Simulation summary

According to r2SCAN meta-GGA, Sc on Si's site at the C core of the 90° Shockley partial in SiC (F-43m) (Burgers vector 1/6⟨112⟩, line along ⟨110⟩, glide plane (111), core structure: glide set, with the double-period reconstruction, one defect per 12.3 Å of line) has a distance from Sc to its nearest atom (at the core, charge 0) of 2.04 Å, a Löwdin charge of Sc (at the core, charge 0) of 1.04 e, a Hirshfeld moment of Sc (at the core, charge 0) of 0.06 μB, a distance of its best site from the core's centre (charge 0) of 0.6 Å and an excess Voronoi volume of its best site in the clean core (charge 0) of 5.1 %. According to optB88-vdW//rev-vdW-DF2, the reaction Ir(Me-amd)(CO)2* → Ir(Me-amd)(CO)* + CO* on Ir(111) precovered with 11.2 Al per nm² (1.61 nm² cell, Me-amd: N,N'-dimethylacetamidinate) (remark: the same calculation in rev-vdW-DF2 missed its lab check on clean surfaces' barriers; the barrier may be far too high, as the path may not begin at the reactant's lowest pose; the surface itself rearranges; the search may have missed a lower arrangement of the layer) has an energy of the transition state relative to the gas-phase reactant of -2.52 eV. According to HSE06 ΔSCF, an O atom (bonded to 1 Al at 1.72 Å and 2 Zn at 1.89 to 1.90 Å; bonded to the added Zn; 0.3 Å into the amorphous InGaZn4O7 from the interface) at Zn on Al's site (charge -1; 0.2 Å into the amorphous InGaZn4O7 from the interface) in a stack of a-Al$_2$O$_3$/a-InGaZn$_4$O$_7$ stack (remark: atoms' shifts narrowly missed their lab check; one small model of the interface) has a core-level O 1s binding-energy shift (relative to the mean line inside the amorphous InGaZn4O7 without the defect) of -0.66 eV. At the HSE06 hybrid DFT level, iron at an interstitial site ($\mathrm{Fe_{i}}$) in rhombohedral bismuth telluride (R$\bar{3}$m, rhombohedral) (remark: a lower state may be missing; a further charge may be stable; this method missed its lab check) shows a highest stable charge of 2 e and a lowest stable charge of 0.00 e. At the PW6B95-D3(BJ)//ωB97X-D3(BJ) level, the precursor complex in the gas-phase ligand metathesis of InH$_2$(CH$_3$) with BH$_3$ giving InH$_3$ and BH$_2$CH$_3$ (singlet) (remark: not checked against measurements) shows an enthalpy at 298 K relative to the separated reactants of -146.0 kJ/mol. At the HSE06 on r²SCAN geometries level, an O atom (bonded to 3 Ga; 3.53 Å from the defect) at interstitial H (charge +1; as a hydroxyl; nearest metals Ga at 2.4 Å, Zn at 2.5 Å, Zn at 2.5 Å, Zn at 2.7 Å and Zn at 2.7 Å) in amorphous oxide of Ga and Zn in the atomic ratio 1:2 (remark: such values missed their lab check; a learned potential made the glass; includes a lasting rearrangement of the glass) shows a quadrupole coupling C_Q of ¹⁷O of 5.42 MHz. At the ωB97M-V//r²SCAN+rVV10 level, the ligand transfer F* + SiCl2(CH3)2 → Cl* + SiFCl(CH3)2, which hands Cl to a top Li atom (originally bonded to 5 F) on LiF(100) surface (1.18 nm² cell) (remark: r2SCAN+rVV10 missed its lab check on barriers; a lower path may exist; the product has a lower form) shows an overall barrier (largest rise from any state to a later one, desorption included) of 1.85 eV. At the DD-RSH-CAM level, Y on Ga's site in GaAl3P4 (P-43m) (an ordered alloy) shows an only stable charge of 0.00 e.